| Crystal | Space group | System | Functional | Result |
|---|---|---|---|---|
| AlSbO4 | Cmcm | on the lattice of AlAsO4 | SCAN0 | theoretical energy gap 4.46 eV |
| ScAgO2 | P63/mmc | -0.5% biaxial strain in the (0001) plane | vdW-DF-cx | harmonic mean of the directional hole effective masses 1.545 m₀; strain energy 0.471 meV/atom; mean biaxial stress (tension positive) -1.114 GPa |
| Co-Ni-Ag compound Co2Ni3Ag | P4/mmm | -1.5% biaxial strain in the (001) plane | HSE06 hybrid DFT | V/N 12.6 Å³ per atom |
| Ti-Mo-Co-Ni compound Ti8Mo2CoNi | I4/mmm | - | r²SCAN+rVV10 | density of electronic states g(E) within roughly 0.4 eV on either side of the Fermi level 1.339 states/eV per atom |